amorphous-phase InGaZnO4, Zn atom (bonded to 5 O; to 4 O without the defect; 3.68 Å from the defect) at interstitial H (charge -1; as a hydroxyl; nearest metals Zn at 2.4 Å, Ga at 2.5 Å, Ga at 2.7 Å, Zn at 2.9 Å and Zn at 2.9 Å) by HSE06 on r2SCAN geometries (remark: such values missed their lab check; a learned potential made the glass; it may ionize in a larger cell; metals trap two of the electrons, and in HSE06 such forms are almost never as stable as charge +1; the sign means little, as η is near 1) -> nuclear quadrupole coupling constant C_Q of ⁶⁷Zn -23.0 MHz
amorphous-phase In2O3, O atom (neighbours In at 2.04 Å (which has 5 O), In at 2.24 Å (5 O), In at 2.26 Å (6 O), In at 2.29 Å (7 O); 2.7 Å from the defect) at an O vacancy (charge 0; the missing O was bonded to 4 In; nearest metals In at 1.6 Å, In at 1.8 Å, In at 2.4 Å, In at 2.5 Å and In at 3.7 Å) by r2SCAN ΔSCF (remark: not checked against measurements; a learned potential made the glass) -> O 1s binding energy relative to the average for oxygen in the defect-free film 0.36 eV
Si(100)-(2×1), with one F on each dimer atom, Cl atom (bonded to Hf; one of 4 alike) of intact adsorbed HfCl4, coverage 0.85 per nm² by PBEsol ΔSCF on r2SCAN+rVV10 geometries (remark: not checked against measurements; at best metastable, as a reacted form is lower) -> chemical shift ΔE_b of the chlorine 2p3/2 binding energy relative to chlorine bonded to hafnium in HfCl4 vapour -1.15 eV
gas-phase reaction SiH2Me2 + HF → SiH2MeF + CH4 by transition-state theory on r2SCAN-D4//PBE0-D3(BJ) (remark: not checked against measurements; the barrier from the reactants' complex may be much higher) -> log10(k_obs/s⁻¹) under pseudo-first-order conditions, 100 Pa co-reactant, 200 °C -10.8, log10(k_obs/s⁻¹) under pseudo-first-order conditions, 100 Pa co-reactant, 300 °C -8.4, log10(k_obs/s⁻¹) under pseudo-first-order conditions, 100 Pa co-reactant, 400 °C -6.7
bare Cu(111) surface, reaction CHO2* + H2 → HCOOH + H* at a full inhibitor layer of HCOOH (bound by HCOOH → CHO2* + ½ H2; 6.7 per nm²), surface cell area 1.48 nm², p = 10 Pa by transition-state theory on r2SCAN+rVV10 (remark: this method missed its lab check on layers' densities and losses) -> log10(k_des/s⁻¹) of the gaseous product at 250 °C 7.4, log10 of the reactive sticking probability at 250 °C -6.8
gas-phase dissociative ionization e⁻ + ZnHMe → ZnH + CH3⁺ + 2 e⁻ by PBE0-D3(BJ)//ωB97X-D3(BJ) (remark: not checked against measurements) -> thermochemical threshold at 0 K 13.01 eV
gas-phase dissociative ionization e⁻ + MgH(vinyl) → Mg(vinyl) + H⁺ + 2 e⁻ by CCSD(T)//ωB97X-D3(BJ) (remark: not checked against measurements) -> thermochemical threshold at 0 K 16.59 eV
Si dangling bond with threefold C back-bonding near the nitrided SiO2/4H-SiC interfaces on the polar c-plane faces, 0.7 Å into the 4H-SiC from interface 1, the Si face, (0001), of 4H-SiC against nitrided SiO2, total charge 0, reaction: Si• + HF → Si-F + H by LC-ωPBE (remark: one path at one site in one model; the products have a lower arrangement; not checked against measurements) -> activation energy for the reverse reaction, E_a,r 1.12 eV
perovskite BaTiO3 with 2 Ti replaced by Zr in a supercell of 8 formula units, SQS, no configurational averaging, zero stress, space group: Cm by r2SCAN+rVV10 (remark: not checked against measurements) -> ⟨Ba–X⟩ bond length 2.867 angstrom, min. Ba bond length 2.766 angstrom, effective number of nearest neighbors around Ba 11.8, largest deviation of Ba from its ideal lattice site 0.14 angstrom, ⟨Zr–X⟩ bond length 2.085 angstrom, min. Zr bond length 2.045 angstrom
H interstitial near the amorphous HfO2/amorphous InGa3Zn2O8 interface, host a-InGa3Zn2O8, depth from interface 2: 0.6 Å, bonded neighbors: 1 O at q = +1, 1 Ga and 1 Hf at q = -1 by TASK (remark: one site in one model; the glass itself may hold the carrier; the same calculation in HSE06 missed its lab check) -> +1/-1 trap level above the valence band edge of amorphous InGa3Zn2O8 2.40 eV
the gas-phase dissociative ionization e⁻ + BF3(NHMe2) → BF3⁺ + HNMe2 + 2 e⁻ by ωB97M-V//ωB97X-D3(BJ) (remark: not checked against measurements; unsure, as CCSD(T) disagrees) -> thermochemical threshold at 0 K 16.40 eV
the reaction SiICH2CHCH2* → CH2CHCH2* + SiI* on Si-terminated MnP-type RhSi(011) (axes b < a < c) by rev-vdW-DF2 (remark: not checked against measurements) -> energy change of the surface reaction, each species adsorbed on its own 0.30 eV